With HSE06, we obtain for Y2CoF8 (11-1) [C2/m] (F termination above YF, F and F, from the bulk band edges) a CBM depth below vacuum of 2.32 eV.

Calculations on an oxygen substitutional on fluorine in CaSn2F6 [P-1] (2i site at (0.41, 0.94, 0.11)) with r2SCAN+rVV10 with HSE06 band edges yield a number of singly occupied orbitals in the +3 charge state of 0.00, a number of singly occupied orbitals in the +2 charge state of 1, a number of singly occupied orbitals in the +1 charge state of 0.00 and a number of singly occupied orbitals in the -1 charge state of 0.00.

Calculations on CoWTeO6 [P21212] with HSE06 yield a computed bandgap in the monolayer limit of 4.12 eV.

With r2SCAN, we obtain for Ba6Pd2Ag (0001) [P-31m] (a half-occupied layer of Ag termination above 3 Ba) a surface energy γ of 0.34 J m⁻².